[DFT (r2SCAN)] h-BN (space group P63/mmc), -3% uniaxial deformation along [11-20], cell otherwise fixed: mean electron mass = 0.55 m_e
[DFT (PBEsol)] monoclinic Pb6S5Se (space group C2/m), (100) in-plane biaxial strain of -3%: volume = 25 Å³/atom
[DFT (PBEsol)] monoclinic Ge6S3Se2Te (space group P2/m): energy of formation = -0.2 eV/atom
[DFT (PBEsol)] tetragonal TiWO4 (space group I-4m2): elastic constant C33 = 252.7 GPa, elastic constant C44 = 61.57 GPa, Poisson's ratio (Hill average) = 0.260, longitudinal speed of sound in a polycrystal = 6.763 km/s, transverse speed of sound in a polycrystal = 3.852 km/s, elastic Debye temperature = 577.1 K
[MACE-MPA-0 (machine-learned potential)] tetragonal ordered Cd0.5Zn0.5SnO2 (space group P4/nmm) (remark: doubtful: it includes the strain energy of another functional's geometry): energy of formation = -1.2 eV/atom
[SCAN] rhombohedral Ga2NP (space group R3m) (remark: doubtful: it includes the strain energy of another functional's geometry): energy of formation = -0.3 eV/atom
[PET-OMat-S (machine-learned potential)] tetragonal WVO4 (space group I-4m2), F222 before optimization: energy relative to the I-4m2 structure = -0.12 meV/atom
[DFT (PBE)] bcc Fe, (001) in-plane biaxial strain of +3%: density of states within about 0.2 eV of the Fermi level = 1.016 states/eV per atom, mean Fermi velocity = 3.712 10⁵ m/s, spin polarisation near the Fermi level = 39.14 %, largest spin moment on one atom = 2.230 μB, energy relative to the unstrained cell = 17.44 meV/atom, mean in-plane stress, positive in tension = 7.511 GPa; vs measured: unstrained Fe (α, Im-3m): ordered moment 2.175 μB (for Fe, 300 K, spin moment)
[DFT (LDA)] cubic Ca3GeS (space group Pm-3m): computed band gap = 0.0 eV
[LAK] Bi (space group Pm-3m), at 10 GPa: mean Fermi velocity = 18.58 10⁵ m/s
[DFT (PBEsol)] tetragonal CoNiSi4 (space group P4/mmm), ε_[001] = -1%, uniaxial: density of states within about 0.2 eV of the Fermi level = 0.191 states/eV per atom
[RPBE] hexagonal Zr6TiTe2 (space group P-62m): energy of formation = -0.4 eV/atom
[PBEsol+D3(BJ)] monoclinic GeSi2O6 (space group C2) (remark: doubtful): hole mass (harmonic mean over directions) = 3.361 m_e
[SevenNet-0 (machine-learned potential)] tetragonal LaTiO2S (space group P4/mmm): energy of formation = -2.6 eV/atom
[SevenNet-l3i5+D3(BJ) (machine-learned potential)] MgB2I8 (space group P-3m1): volume = 39 Å³/atom
[PET-OMAD-S (machine-learned potential)] Sb2WS6 (space group Aea2): volume = 23 Å³/atom
[DFT (PBEsol)] monoclinic ordered GaP0.375As0.625 (space group P2): hole mass (harmonic mean over directions) = 0.129 m_e
[PBE+D3(BJ)] monoclinic HfPt3S8 (space group C2/m): mean electron mass = 0.48 m_e
[SevenNet-l3i5 (machine-learned potential)] cubic NaSr2OsS6 (space group Fm-3m) (remark: without LO-TO splitting): top optical phonon = 408 cm-1
[DFT (LDA)] monoclinic ordered Hf0.5Zr0.5S2 (space group P2/m), [010]–[100] shear strain: +6.75%: computed band gap = 0.5 eV
[DFT (LDA)] NbReS4, sheet: electron affinity = 4.8 eV
[PET-OMAD-S (machine-learned potential)] ScTaC2 (space group R-3m): elastic constant C44 = 179.8 GPa
[GFN1-xTB (tight binding)] orthorhombic TiMo3S4Se4 (space group Pmm2), +3% biaxial strain in (010), no Poisson relaxation (remark: doubtful: it relaxed to a cell whose proportions differ from the given one's by over 8%): density of states within about 0.4 eV of the Fermi level = 0.415 states/eV per atom, energy relative to the unstrained cell = 6.393 meV/atom, mean in-plane stress, positive in tension = 4.220 GPa
[DFT (LDA)] Sc2InN3 (space group I4/mmm), -2.25% uniaxial strain along [001]: volume = 11 Å³/atom
[PBE+D3(BJ)] rhombohedral Sb2Te3 (space group R-3m), (0001) in-plane biaxial strain of -4.5%: lattice constant a = 4.080 Å, lattice constant c = 31.30 Å, density = 6.916 g/cm³, mean distance to the nearest neighbour = 2.997 Å, shortest distance from Sb to its first shell of neighbours = 2.967 Å, longest distance from Sb to its first shell of neighbours = 3.117 Å; vs measured: unstrained Sb2Te3 (R-3m): a = 4.25 Å, density 6.5 g/cm³ (300 K)
[DFT (PBEsol)] cubic ZrS2 (space group Fm-3m): volume = 20 Å³/atom
[DFT (LDA)] monoclinic W2MoSi6 (space group C2/m) (remark: doubtful: the average over energy may be far from the value at the Fermi level itself, and can even change the other way): density of states within about 0.2 eV of the Fermi level = 0.087 states/eV per atom
[DFT (PBE)] orthorhombic Ag3In3Sb2 (space group Pmm2): density of states within about 0.2 eV of the Fermi level = 0.405 states/eV per atom
[rigid-ion Morse (force field)] rhombohedral BaTiO3 (space group R3m), ε_[0001] = -2%, uniaxial (remark: doubtful): energy relative to the unstrained cell = 5.060 meV/atom, uniaxial stress, positive in tension = -6.348 GPa
[MACE-MPA-0 (machine-learned potential)] Nb2CO2, two-dimensional (2D) nanosheet, both in-plane lattice constants changed by -1%: energy relative to the unstrained cell = 3.368 meV/atom, mean in-plane stress, positive in tension = -3.174 N/m
[DFT (PBEsol)] ordered Hf0.5Ti0.5SSe, two-dimensional (2D) nanosheet, both in-plane lattice constants changed by +3% (remark: doubtful): ionization energy = 5.8 eV
[DFT (PBEsol)] tetragonal La3FeAl2O9 (space group P4/mmm), (110) in-plane biaxial strain of +2%: net moment = 0.2 μB/atom